Computed values

## Sc2Mo3O12 [Pbcn], interstitial Ni
r2SCAN, against HSE06's band edges results
acceptor ionisation energy (E$_{A}$ − E$_{V}$): 4.84 eV
min(E$_{T}$ − E$_{V}$, E$_{C}$ − E$_{T}$) for the deepest defect level: 2.09 eV

## ZrHfN$_{2}$ [R$\bar{3}$m], (10$\bar{1}$4) surface
the study of adsorption in HSE06+D4 (starting from r2SCAN's structures) results
HSE06-D4 E$_{ad}$ of O: -0.93 eV

## In2SnTe [P-4m2]
r2SCAN meta-GGA results
magnetic moment: 0.00 μB/atom

## YSr$_{4}$Ba$_{11}$O$_{16}$ [I4/mmm]
r2SCAN0 results
mass density: 5.88 g/cm³
energy relative to competing phases: 65 meV atom⁻¹

## SnCuPSe [R3m], (01$\bar{1}$2) surface
RPBE results
surface energy σ: 0.33 J m-2

## GaPd$_{11}$La$_{28}$ [Cm]
r2SCAN meta-GGA results
formation energy from the elements: -0.52 eV per atom

## Sc5C [R-3m], (01-12) surface
r2SCAN meta-GGA results
surface energy σ: 1.39 J m-2

## Ga$_{3}$Fe$_{2}$Mn$_{4}$ [C2/m]
r2SCAN meta-GGA results
magnetic moment: 2.08 μB/atom

## Ce2FeRu3 [R-3m]
r2SCAN+rVV10 results
formation energy from the elements: -0.26 eV per atom

## Ba2Y2O5 [Pbam]
r2SCAN meta-GGA results
electron density-of-states effective mass: 0.95 m_e
hole DOS mass: 10.03 m_e
minimum energy separation to the next conduction band for states near the CBM: 0.36 eV
minimum directional electron effective mass: 0.78 m_e
heaviest principal electron mass: 1.47 m_e
abs(E$_{c}$↑ − E$_{c}$↓): 0.00 eV

## tetradymite (Bi$_{2}$Te$_{2}$S) [R$\bar{3}$m], (0001) surface
band alignment in G0W0 (on r2SCAN's bands) results
ionization energy (G0W0): 5.61 eV
G0W0 electron affinity: 4.92 eV
VBO for holes coming from CdTe (G₀W₀, most stable face): -0.68 eV
minimum carrier injection barrier from CdTe in G0W0: -0.68 eV
G₀W₀ CBO vs. CdTe at the lowest-energy facet: -0.43 eV

## A15 Mo3Ga [Pm-3n], (100) surface
BEEF-vdW, on RPBE's structures results
adsorption energy ΔE$_{ads}$ of CO calculated with the BEEF-vdW functional: -1.84 eV

## CdMg$_{4}$Te$_{5}$ [P3m1]
r2SCAN meta-GGA results
modulus of elasticity in shear: 13 GPa
Young's modulus (Y): 36 GPa

## Co3Ni4 [I4/mmm], (107) surface
RPBE results
ΔE_N (RPBE): -0.05 eV

## perovskite NaSbO3 [Pnma], (010) surface
r2SCAN meta-GGA results
remark: may be polar
surface energy σ: 1.58 J m-2

## Gd$_{4}$CaO$_{7}$ [P$\bar{1}$]
PBEsol, at the ground state's structure results
predicted Ce³⁺ 5d level position below the host CBM: 0.39 eV